First-principles data

DD-PBE0 gives O interstitial in amorphous InGaZnO4 (at a site where it rests at charge 0 as a peroxide ion, with O bonded to Zn at 1.94 Å, In at 2.19 Å, and O bonded to In at 2.16 Å, In at 2.20 Å, In at 2.30 Å) (remark: a learned potential made the glass; not checked against measurements, and a related check on crystals missed; a single hole may be bound too weakly; one site in one model) an effective correlation energy U of -0.56 eV.

hybrid DFT (HSE06) gives N on O's site in amorphous In-Ga-Zn oxide (In:Ga:Zn = 2:1:2) (at an O site originally bonded to Ga at 1.82 Å, Ga at 1.85 Å, Zn at 1.98 Å) (remark: a learned potential made the glass; not checked against measurements, and a related check on crystals missed; a single hole may be bound too weakly; one site in one model) an effective correlation energy U of 0.05 eV.

hybrid DFT (HSE06) gives H interstitial defect in the vicinity of the monoclinic HfO2(001)/a-SiO2 interface (0.5 Å into the amorphous SiO2 from interface 2, bonded to 1 O at charge +1, bonded to 2 Hf at charge -1) (remark: one site in one model; the H stays a proton, with its electrons on the stack's own atoms; this method missed its lab check) a disproportionation energy U_eff for 2 D^q → D^(q+1) + D^(q−1), q = 0 of -1.67 eV.

hybrid DFT (HSE06) gives interstitial hydrogen close to the interface between Al2O3 and GaN(0001) (2.0 Å into the amorphous Al2O3 from interface 2, the N face, (000-1), of GaN against Al2O3, bonded to 1 O at charge +1, bonded to 2 Al at charge -1) (remark: one site in one model; its depth differs with its charge; this method missed its lab check) a disproportionation energy U_eff for 2 D^q → D^(q+1) + D^(q−1), q = 0 of -3.14 eV.

TASK predicts that an O vacancy near the interface of Hf0.5Zr0.5O2/SiO2 on Si(001) (1.7 Å into the amorphous SiO2 from interface 3, the second interface of SiO2 with Hf0.5Zr0.5O2, at a site bonded to 2 Si) (remark: one site in one model; not converged with the cell's size; the same calculation in HSE06 missed its lab check) has a disproportionation energy U_eff for 2 D^q → D^(q+1) + D^(q−1), q = +1 of -1.95 eV.

hybrid DFT (HSE06) predicts that a Si vacancy near the interface of SiO2 on 4H-SiC(11-20) (5.3 Å into the 4H-SiC from interface 2, at a site bonded to 4 C) (remark: one site in one model; this method missed its lab check) has a disproportionation energy U_eff for 2 D^q → D^(q+1) + D^(q−1), q = -2 of 0.46 eV and a disproportionation energy U_eff for 2 D^q → D^(q+1) + D^(q−1), q = -3 of 0.46 eV.

HISS gives interstitial O in amorphous In-Ga-Zn oxide (In:Ga:Zn = 1:3:2) (at a site where it rests at charge 0 as a peroxide ion, with O bonded to Ga at 1.88 Å, Zn at 2.08 Å, and O bonded to Ga at 1.84 Å) (remark: a learned potential made the glass; not checked against measurements, and a related check on crystals missed; a single hole may be bound too weakly; one site in one model) an effective correlation energy U of -0.38 eV.

HISS gives nitrogen vacancy (V_N) in the vicinity of the Si2N2O/Si(001) interface (2.6 Å into the amorphous Si2N2O from interface 2, at a site bonded to 3 Si) (remark: one site in one model; the defect moves or rebonds away from this site; a lower state of another sort isn't counted; the same calculation in HSE06 missed its lab check) a disproportionation energy U_eff for 2 D^q → D^(q+1) + D^(q−1), q = 0 of 0.74 eV.

HISS predicts that an S vacancy near the interface of amorphous SiO2 on monolayer MoS2 (1.5 Å into the monolayer MoS2 from interface 2, at a site bonded to 3 Mo) (remark: one site in one model; the defect moves or rebonds away from this site; includes a wider rearrangement of the stack; not converged with the cell's size; the same calculation in HSE06 missed its lab check) has a disproportionation energy U_eff for 2 D^q → D^(q+1) + D^(q−1), q = +1 of 0.68 eV.

hybrid DFT (HSE06) predicts that a peroxide defect formed by hole self-trapping (charge state +2) in amorphous In-Ga-Zn-O (In:Ga:Zn = 4:1:1) (on atoms within a few Å of an O site at the top of the valence band, originally bonded to Zn at 2.01 Å, Zn at 2.02 Å, In at 2.13 Å, In at 2.27 Å) (remark: a learned potential made the glass; not checked against measurements, and a related check on crystals missed; a single hole may be bound too weakly; one site in one model) has an effective correlation energy U of -1.03 eV.

DD-PBE0 predicts that O-site N in amorphous In-Zn mixed oxide ([In]:[Zn] = 5:1) (at an O site originally bonded to Zn at 1.86 Å, Zn at 1.98 Å, In at 2.04 Å) (remark: a learned potential made the glass; not checked against measurements, and a related check on crystals missed; a single hole may be bound too weakly; one site in one model) has an effective correlation energy U of 0.78 eV.

hybrid DFT (HSE06) gives amorphous indium gallium oxide (In:Ga = 3:1 in atomic ratio) with interstitial oxygen (at a site where it rests at charge 0 as a peroxide ion, with O bonded to In at 2.20 Å, In at 2.24 Å, and O bonded to Ga at 1.89 Å, In at 2.14 Å) (remark: a learned potential made the glass; not checked against measurements, and a related check on crystals missed; a single hole may be bound too weakly; one site in one model) an effective correlation energy U of -0.51 eV.

DFT (r2SCAN) predicts that an O vacancy near the interface of SiO2 on Si(110) (0.2 Å into the amorphous SiO2 from interface 1, at a site bonded to 2 Si) (remark: one site in one model; not converged with the cell's size; the same calculation in HSE06 missed its lab check) has a disproportionation energy U_eff for 2 D^q → D^(q+1) + D^(q−1), q = +1 of -1.59 eV.

TASK gives O-vacancy defect near the interface of an amorphous Al2O3 film on amorphous InGaZn4O7 (6.7 Å into the amorphous InGaZn4O7 from interface 2, at a site bonded to 1 Ga + 1 In + 1 Zn) (remark: one site in one model; not converged with the cell's size; a lower structure may be missing; the same calculation in HSE06 missed its lab check) a disproportionation energy U_eff for 2 D^q → D^(q+1) + D^(q−1), q = +1 of -0.88 eV.

HISS gives a Ge vacancy near the pseudomorphic Si0.5Ge0.5/Si(001) interface (3.5 Å into the Si0.5Ge0.5 from interface 1, at a site bonded to 2 Ge + 2 Si) (remark: one site in one model; a nearby site is lower; a lower state of another sort isn't counted; the same calculation in HSE06 missed its lab check) a disproportionation energy U_eff for 2 D^q → D^(q+1) + D^(q−1), q = -1 of 0.19 eV.

hybrid DFT (HSE06) predicts that N on O's site in amorphous In-Zn oxide (In:Zn = 1:5) (mean over sites) (remark: a learned potential made the glass; not checked against measurements, and a related check on crystals missed; a single hole may be bound too weakly) has an effective correlation energy U of -0.29 eV.